{"formula": "(111) slab in vacuum with 3 cation layers cleaved from bulk cubic HfO2 (space group P-43m)", "case": "clean slab with symmetry constraints", "xc": "one-shot HSE06 on r²SCAN+rVV10 orbitals and geometries", "remark": "not checked against measurements; keeps its phase only while its symmetry is held; the k-mesh can miss a band edge", "bulk-referenced EA on the higher-vacuum-level side of the slab [eV]": 2.34, "electron affinity E_vac − EC (bulk EC, lower of the two faces' vacuum levels) [eV]": 2.31}
{"formula": "slab model of the orthorhombic Pca21 Hf0.5Zr0.5O2 (100) surface (free-standing, 8 cation layers)", "case": "polar axis: c, ordering: alternate Hf and Zr planes, adsorbates: none", "xc": "one-shot HSE06 on r²SCAN+rVV10 orbitals and geometries", "remark": "not checked against measurements; the k-mesh can miss a band edge", "E_vac − E_CBM(bulk) at the positive polar face [eV]": 2.80, "electron affinity χ of the negatively poled surface, referenced to the bulk conduction band minimum [eV]": 3.09}
{"formula": "unsupported 8-cation-layer ZrO2 (112) slab cleaved from the tetragonal P42/nmc phase", "case": "indexed with a = 3.6 Å, b = 3.6 Å, c = 5.2 Å, 1 × (O → 2 Cl) per 37 Å² surface cell on each side", "xc": "r²SCAN+rVV10", "remark": "not checked against measurements; it may have no barrier to the lower form; only metastable; the k-mesh can miss a band edge", "mean electron affinity χ of the two faces, referenced to the bulk conduction band minimum [eV]": 4.58}